DFT results

Compound & Case & Functional & Remark & Gain of s electrons in the atom's sphere (relative to the same atom without the defect) \\
\hline
amorphous In-Ga-Zn oxide (In:Ga:Zn = 1:3:2) & In atom (with a share of the trapped electrons; neighbours O at 2.14, 2.20 and 2.23 Å; nearest metal Ga at 2.60 Å; 2.33 Å from the defect) at an O vacancy holding one H (charge -1; as H on metal; the missing O was bonded to 1 In, 1 Ga and 1 Zn; nearest metals Zn at 1.8 Å, In at 2.3 Å, Ga at 2.8 Å, Zn at 3.2 Å and Ga at 3.5 Å) & r²SCAN & a learned potential made the glass; metals trap two of the electrons, and in HSE06 such forms are almost never as stable as charge +1; includes a lasting rearrangement of the glass & 0.18 \\
amorphous oxide with a metal composition of In:Ga:Zn = 1:1:2 & Ga atom (with a share of the trapped electrons; neighbours O at 1.91, 1.91 and 2.02 Å; nearest metal In at 2.86 Å; 1.4 Å from the defect) at an O vacancy (charge 0; the missing O was bonded to 1 In, 1 Ga and 1 Zn; nearest metals Ga at 1.4 Å, In at 1.8 Å, Zn at 2.4 Å, Zn at 3.2 Å and Zn at 3.3 Å) & r²SCAN & a learned potential made the glass & 0.10 \\
amorphous oxide with a metal composition of In:Ga:Zn = 2:1:2 & Ga atom (with a share of the trapped electrons; neighbours O at 1.86, 1.89 and 1.94 Å; nearest metal In at 2.69 Å; 1.48 Å from the defect) at an O vacancy holding one H (charge -1; as H on metal; the missing O was bonded to 1 In, 1 Ga and 2 Zn; nearest metals Ga at 1.5 Å, In at 1.9 Å, Zn at 2.2 Å, In at 3.0 Å and In at 3.6 Å) & r²SCAN & a learned potential made the glass; metals trap two of the electrons, and in HSE06 such forms are almost never as stable as charge +1 & 0.08 \\
InGaZnO$_{4}$ (amorphous) & Zn atom (with a share of the trapped electrons; neighbours O at 2.01, 2.01 and 2.22 Å; nearest metal Ga at 2.48 Å; 3.75 Å from the defect) at interstitial H (charge -1; as a hydroxyl; nearest metals Ga at 2.4 Å, Ga at 2.5 Å, Zn at 2.8 Å, Ga at 2.9 Å and Ga at 3.1 Å) & r²SCAN & a learned potential made the glass; metals trap two of the electrons, and in HSE06 such forms are almost never as stable as charge +1 & 0.07 \\
amorphous In-Ga-Zn oxide (In:Ga:Zn = 2:1:1) & In atom (with a share of the trapped electrons; neighbours O at 2.09, 2.31, 2.34, 2.48 and 2.59 Å; nearest metal In at 3.18 Å; 1.75 Å from the defect) at an O vacancy (charge 0; the missing O was bonded to 2 In and 1 Ga; nearest metals In at 1.6 Å, In at 1.8 Å, In at 2.7 Å, Ga at 2.8 Å and Ga at 3.4 Å) & r²SCAN & a learned potential made the glass & 0.12 \\
amorphous In-Ga-O with In:Ga = 3:1 & In atom (with a share of the trapped electrons; neighbours O at 2.07, 2.09, 2.09 and 2.31 Å; nearest metal Ga at 2.79 Å; 1.86 Å from the defect) at an O vacancy (charge 0; the missing O was bonded to 3 In and 1 Ga; nearest metals Ga at 1.6 Å, In at 1.9 Å, In at 2.4 Å, In at 2.5 Å and In at 3.7 Å) & r²SCAN & a learned potential made the glass & 0.05 \\
Ga$_{2}$O$_{3}$ (amorphous) & Ga atom (with a share of the trapped electrons; neighbours O at 1.92, 1.97, 2.00 and 2.10 Å; nearest metal Ga at 2.43 Å; 5.37 Å from the defect) at interstitial H (charge -1; as a hydroxyl; nearest metals Ga at 2.4 Å, Ga at 2.4 Å, Ga at 2.5 Å, Ga at 2.8 Å and Ga at 3.2 Å) & r²SCAN & a learned potential made the glass; metals trap two of the electrons, and in HSE06 such forms are almost never as stable as charge +1; includes a lasting rearrangement of the glass & 0.10 \\
amorphous oxide with a metal composition of In:Ga:Zn = 5:1:6 & In atom (with a share of the trapped electrons; neighbours O at 2.07, 2.13, 2.18 and 2.28 Å; nearest metal Ga at 2.70 Å; 1.83 Å from the defect) at an O vacancy (charge 0; the missing O was bonded to 2 In, 1 Ga and 1 Zn; nearest metals Ga at 1.6 Å, In at 1.8 Å, Zn at 2.3 Å, In at 2.7 Å and In at 3.5 Å) & r²SCAN & a learned potential made the glass & 0.07 \\
amorphous Ga-Zn-O with Ga:Zn = 1:1 & Zn atom (with a share of the trapped electrons; neighbours O at 1.96, 2.01 and 2.21 Å; nearest metal Ga at 2.38 Å; 1.82 Å from the defect) at an O vacancy holding one H (charge -1; as H on metal; the missing O was bonded to 2 Ga and 2 Zn; nearest metals Ga at 1.3 Å, Zn at 1.8 Å, Zn at 2.1 Å, Zn at 3.2 Å and Zn at 3.4 Å) & r²SCAN & a learned potential made the glass; metals trap two of the electrons, and in HSE06 such forms are almost never as stable as charge +1 & 0.09 \\
amorphous oxide with a metal composition of In:Ga:Zn = 10:1:1 & In atom (with a share of the trapped electrons; neighbours O at 2.05, 2.15 and 2.28 Å; nearest metal In at 2.88 Å; 1.3 Å from the defect) at an O vacancy (charge 0; the missing O was bonded to 3 In; nearest metals In at 1.3 Å, In at 1.9 Å, In at 2.5 Å, In at 3.6 Å and In at 3.6 Å) & r²SCAN & a learned potential made the glass; includes a lasting rearrangement of the glass & 0.21 \\
amorphous In-Zn-O with In:Zn = 1:3 & In atom (with a share of the trapped electrons; neighbours O at 2.17, 2.22, 2.24 and 2.52 Å; nearest metal Zn at 2.82 Å; 1.39 Å from the defect) at an O vacancy (charge 0; the missing O was bonded to 2 In and 2 Zn; nearest metals In at 1.4 Å, Zn at 2.1 Å, In at 2.7 Å, Zn at 3.2 Å and Zn at 3.3 Å) & r²SCAN & a learned potential made the glass; includes a lasting rearrangement of the glass & 0.17 \\
In$_{2}$O$_{3}$ (amorphous) & In atom (with a share of the trapped electrons; neighbours O at 2.13, 2.16 and 2.19 Å; nearest metal In at 3.18 Å; 2.95 Å from the defect) at interstitial H (charge -1; as a hydroxyl; nearest metals In at 2.9 Å, In at 2.9 Å, In at 2.9 Å, In at 3.0 Å and In at 3.0 Å) & r²SCAN & a learned potential made the glass; it may ionize in a larger cell; metals trap two of the electrons, and in HSE06 such forms are almost never as stable as charge +1; includes a lasting rearrangement of the glass & 0.15 \\
amorphous Ga-Zn oxide (Ga:Zn = 1:2) & Zn atom (with a share of the trapped electrons; neighbours O at 2.07, 2.07 and 2.15 Å; nearest metal Ga at 2.39 Å; 3.21 Å from the defect) at an O vacancy holding one H (charge -1; as H on metal; the missing O was bonded to 2 Ga and 2 Zn; nearest metals Ga at 1.8 Å, Zn at 2.6 Å, Zn at 2.8 Å, Zn at 3.3 Å and Zn at 3.4 Å) & r²SCAN & a learned potential made the glass; metals trap two of the electrons, and in HSE06 such forms are almost never as stable as charge +1; includes a lasting rearrangement of the glass & 0.09 \\
amorphous oxide with a metal composition of In:Ga:Zn = 4:1:1 & In atom (with a share of the trapped electrons; neighbours O at 2.11, 2.14, 2.26 and 2.35 Å; H at 2.25 Å; nearest metal In at 2.90 Å; 1.99 Å from the defect) at an O vacancy holding one H (charge -1; as H on metal; the missing O was bonded to 4 In; nearest metals In at 1.8 Å, In at 2.0 Å, In at 2.6 Å, In at 2.8 Å and In at 3.4 Å) & r²SCAN & a learned potential made the glass; it may ionize in a larger cell; metals trap two of the electrons, and in HSE06 such forms are almost never as stable as charge +1 & 0.06 \\
amorphous oxide with a metal composition of In:Ga:Zn = 1:2:1 & Ga atom (with a share of the trapped electrons; neighbours O at 1.89, 1.94, 1.95 and 2.07 Å; nearest metal In at 2.75 Å; 1.75 Å from the defect) at an O vacancy (charge 0; the missing O was bonded to 1 In and 2 Ga; nearest metals In at 1.6 Å, Ga at 1.7 Å, Ga at 2.1 Å, Ga at 3.5 Å and Ga at 3.7 Å) & r²SCAN & a learned potential made the glass & 0.06 \\
amorphous In-Ga-Zn oxide (In:Ga:Zn = 2:2:1) & In atom (with a share of the trapped electrons; neighbours O at 2.15, 2.17, 2.20 and 2.34 Å; nearest metal In at 2.85 Å; 2.62 Å from the defect) at interstitial H (charge -1; as a hydroxyl; nearest metals Ga at 2.4 Å, In at 2.6 Å, In at 2.6 Å, In at 2.6 Å and In at 2.9 Å) & r²SCAN & a learned potential made the glass; it may ionize in a larger cell; metals trap two of the electrons, and in HSE06 such forms are almost never as stable as charge +1 & 0.12 \\
amorphous In-Ga oxide (In:Ga = 1:1) & Ga atom (with a share of the trapped electrons; neighbours O at 1.89, 1.90 and 1.92 Å; nearest metal Ga at 2.50 Å; 1.72 Å from the defect) at an O vacancy (charge 0; the missing O was bonded to 3 Ga; nearest metals Ga at 1.5 Å, Ga at 1.7 Å, Ga at 2.5 Å, In at 3.0 Å and Ga at 3.3 Å) & r²SCAN & a learned potential made the glass & 0.08 \\
amorphous oxide with a metal composition of In:Ga:Zn = 3:1:1 & In atom (with a share of the trapped electrons; neighbours O at 2.14, 2.15, 2.31 and 2.33 Å; nearest metal In at 3.04 Å; 2.55 Å from the defect) at interstitial H (charge -1; as a hydroxyl; nearest metals In at 2.5 Å, In at 2.6 Å, In at 2.7 Å, Zn at 2.8 Å and In at 2.8 Å) & r²SCAN & a learned potential made the glass; metals trap two of the electrons, and in HSE06 such forms are almost never as stable as charge +1; includes a lasting rearrangement of the glass & 0.18 \\
amorphous In-Ga oxide (In:Ga = 1:5) & In atom (with a share of the trapped electrons; neighbours O at 2.18, 2.18, 2.45 and 2.53 Å; nearest metal Ga at 2.67 Å; 3.57 Å from the defect) at interstitial H (charge -1; as a hydroxyl; nearest metals Ga at 2.5 Å, Ga at 2.5 Å, Ga at 2.7 Å, Ga at 3.0 Å and Ga at 3.1 Å) & r²SCAN & a learned potential made the glass; metals trap two of the electrons, and in HSE06 such forms are almost never as stable as charge +1; includes a lasting rearrangement of the glass & 0.24 \\
amorphous In-Ga-O with In:Ga = 1:2 & In atom (with a share of the trapped electrons; neighbours O at 2.02, 2.12 and 2.19 Å; nearest metal Ga at 2.54 Å; 2.08 Å from the defect) at an O vacancy (charge 0; the missing O was bonded to 1 In and 2 Ga; nearest metals Ga at 1.4 Å, Ga at 2.0 Å, In at 2.1 Å, Ga at 3.4 Å and Ga at 3.4 Å) & r²SCAN & a learned potential made the glass & 0.16 \\
amorphous In-Zn-O with In:Zn = 1:1 & In atom (with a share of the trapped electrons; neighbours O at 2.13, 2.18, 2.18 and 2.45 Å; nearest metal In at 2.80 Å; 5.24 Å from the defect) at interstitial H (charge -1; as a hydroxyl; nearest metals In at 2.6 Å, In at 2.6 Å, Zn at 2.7 Å, In at 2.7 Å and Zn at 2.7 Å) & r²SCAN & a learned potential made the glass; the structure isn't a minimum in HSE06; it may ionize in a larger cell; metals trap two of the electrons, and in HSE06 such forms are almost never as stable as charge +1; includes a lasting rearrangement of the glass & 0.16 \\
amorphous oxide with a metal composition of In:Ga:Zn = 2:3:1 & In atom (with a share of the trapped electrons; neighbours O at 2.16, 2.17, 2.23 and 2.27 Å; nearest metal Ga at 2.75 Å; 1.75 Å from the defect) at an O vacancy (charge 0; the missing O was bonded to 2 In, 1 Ga and 1 Zn; nearest metals Ga at 1.6 Å, In at 1.7 Å, Zn at 2.1 Å, In at 2.5 Å and In at 3.5 Å) & r²SCAN & a learned potential made the glass & 0.11 \\
amorphous In-Ga-Zn oxide (In:Ga:Zn = 1:4:1) & Ga atom (with a share of the trapped electrons; neighbours O at 1.82, 1.88 and 1.91 Å; nearest metal Ga at 2.63 Å; 1.57 Å from the defect) at an O vacancy (charge 0; the missing O was bonded to 1 In and 2 Ga; nearest metals Ga at 1.6 Å, Ga at 1.7 Å, In at 2.0 Å, Ga at 3.0 Å and Ga at 3.3 Å) & r²SCAN & a learned potential made the glass & 0.06 \\